DFT results

Formula	Symmetry	System	Method	Remark	Average band velocity magnitude at EF [10⁵ m/s]
Ba2SrMg	P4/mmm	on the lattice of Ba2SrZn	r2SCAN+D3(BJ)	doubtful	2.508
GeSb	Fm-3m	-	LAK	doubtful	14.43
ZnNb	P21/m	-	DFT (PBEsol)	doubtful	3.239
LaBa3	Pm-3m	-	BEEF-vdW	-	2.648
GaRuSr2	R3m	-	WC+SOC	doubtful	3.269
InAg	Cmcm	-	r2SCAN+D3(BJ)-ATM	doubtful	10.85
In2CuAu	Amm2	-	MS-B86bl	doubtful	10.35
ZrZnAl2	P4/mmm	-	LDA (VWN)	doubtful	7.960
W2IrPt	Cmmm	-	DFT (PBEsol)	doubtful	4.775
Hf2CuGa	Fm-3m	-	DFT (PBEsol)	doubtful	3.024
AuPAs	P3m1	-	DFT (PBEsol)	doubtful	9.846
Pt3Ba	R-3m	-	vdW-DF-cx	doubtful	5.428
Hf2MoFe	Fm-3m	-	HSEsol	doubtful	3.534
Nb2MoZn	P4/mmm	-	HSE06 hybrid DFT	doubtful	5.078
InZn2Sr	F-43m	same cell size and shape as SrMg2In	HSE06 hybrid DFT	doubtful	8.672
Pd2Zr	I4/mmm	same cell size and shape as TiPd2	DFT (PBEsol)	doubtful	4.125
Sc2RhZn	P4/mmm	-	AM05	doubtful	3.409
RuCaAs	P-6m2	-	r2SCAN meta-GGA	doubtful	3.632
AuLi3	Pm-3m	-	r2SCAN meta-GGA	doubtful	7.391
Mg2PtSn	P4/mmm	-	r2SCAN meta-GGA	doubtful	8.359
InZrMg2	P4/mmm	-	DFT (PBEsol)	doubtful	4.207
PtSrBa	I4mm	-	HISS	doubtful	3.681
Ga2PtRu	Fm-3m	-	HISS	doubtful	5.038
AgPdY2	P4/mmm	-	HSE03	doubtful	6.290